compound, symmetry, theory, inversion energy by r2SCAN (negative if inverted) [eV]
trigonal SrSn2As2, P-3m1, r2SCAN with spin-orbit coupling, 0.15
tetragonal LaBiSe, I4/mmm, r2SCAN with spin-orbit coupling, 0.52
rock-salt BaO, Fm-3m, r2SCAN with spin-orbit coupling, 2.29
rhombohedral AgIn2AsSe2, R3m, r2SCAN with spin-orbit coupling, -0.20
hexagonal ordered Rb0.5Na0.5GaAs, P-6m2, r2SCAN with spin-orbit coupling, -0.01
Bi2HgTe4, R-3m, r2SCAN with spin-orbit coupling, -0.07
monoclinic YCI, C2/m, r2SCAN with spin-orbit coupling, 1.69
Bi2MgTe4, R-3m, r2SCAN with spin-orbit coupling, -0.13
hexagonal CaAuSb, P63mc, r2SCAN with spin-orbit coupling, -0.75
trigonal SrPb2Bi2, P-3m1, r2SCAN with spin-orbit coupling, -0.82
hexagonal GeSb2Te4, R-3m, r2SCAN with spin-orbit coupling, 0.08
PbSn2S3, I4/mmm, r2SCAN with spin-orbit coupling, -0.40
orthorhombic barium monogermanide, Cmcm, r2SCAN with spin-orbit coupling, -2.01
CaHgPb, P63mc, r2SCAN with spin-orbit coupling, -1.95
trigonal SrPb2As2, P-3m1, r2SCAN with spin-orbit coupling, -0.08
trigonal Sb2SeI, P-3m1, r2SCAN with spin-orbit coupling, -0.30
trigonal SrMg2Bi2, P-3m1, r2SCAN with spin-orbit coupling, 0.59
cubic Li2ZnSn, F-43m, r2SCAN with spin-orbit coupling, 1.01
K2PtAt6, I4/mmm, r2SCAN with spin-orbit coupling, -0.14
K2PtHg, Fm-3m, r2SCAN with spin-orbit coupling, -0.11
tetragonal KGa3, I-4m2, r2SCAN with spin-orbit coupling, 1.09
tetragonal Tl2HgGeTe4, I-42m, r2SCAN with spin-orbit coupling, 0.81
orthorhombic LiAgTe, Pnma, r2SCAN with spin-orbit coupling, 0.92
rhombohedral Sb2Te2S, R-3m, r2SCAN with spin-orbit coupling, -0.13